DFT results

At the PBE level, Ta3V3Ga5 (P63/mmc) shows a lattice parameter along the a axis of 8.712 angstrom and a c lattice constant of 5.425 angstrom.
Experimentally, Nb2O5 (high-temperature form, P2/m) has a formation enthalpy of -2.812 eV/atom (298 K). At the r2SCAN level, Nb2O5 (Pbam) shows a heat of formation of -2.80 eV/atom.
At the SevenNet-0+D3(BJ) (machine-learned potential) level, MgSiNSb (P3m1) (+1% [0001] uniaxial strain) (remark: doubtful: it relaxed to a cell whose proportions differ from the given one's by over 8%; without LO-TO splitting) shows a highest optical phonon frequency at Γ of 825 cm⁻¹.
According to PBE, In2GaAlO4 (P-31m) (-1.5% (0001) biaxial strain) has a calculated VBM–CBM gap of 0.00 eV.
According to LDA, TiSnS4 (P-3m1) (+0.8% (0001) biaxial strain) has an energy relative to the unstrained structure of 1.384 meV atom⁻¹ and a ⟨σ∥⟩ (tension positive) of 1.399 GPa.
According to PBE, RuCo3Si4 (R3) (-1% (0001) biaxial strain) has a net magnetic moment μ of 0.12 Bohr magnetons per atom.
According to PBEsol, PbCaH4 (Pmn21) has a heat of formation of -0.09 eV/atom.
At the RPBE level, ScAlO3 (R3c) shows a calculated minimum vertical band gap of 4.726 eV.
At the vdW-DF-cx level, CoNiSi4 (R-3m) shows a density of states N(E) averaged over approximately EF ± 0.4 eV of 0.217 states/eV per atom.
As measured, Si0.5Ge0.5 (alloy, amorphous) has an optical gap of 1.43 eV (film, hydrogenated a-Si,Ge:H, about 50 at.% Ge, magnetron sputtered, Tauc plot). At the GW (G₀W₀@LDA) level, ordered Si0.5Ge0.5 (P3m1) (+2% biaxial strain parallel to (10-10), zero out-of-plane strain) (remark: doubtful: the k-points may have missed a band edge, or a crossing of bands) shows a calculated VBM–CBM gap of 0.57 eV.
According to PBE, cubic Pb2ScTaO6 has a heat of formation of -2.33 eV/atom.
At the PBE level, an ultrathin sheet of InGaSeTe2 (using the InSbSeTe2 cell parameters) shows an electron affinity (EA) of 4.32 eV.